Simulation summary

Calculations on an ordered Sn0.25Si0.25Ge0.5(10-10) slab [P-3m1] (10.7 Å film, hydrogen-capped) with HSE yield a calculated smallest direct gap of 0.903 eV.
With GGA-PBEsol, we obtain for the neutral Ge vacancy in Ti3VSi2Ge2 [Pmmm] (32-atom cell, from the pure elements) a defect formation enthalpy ΔHf of 2.3 eV.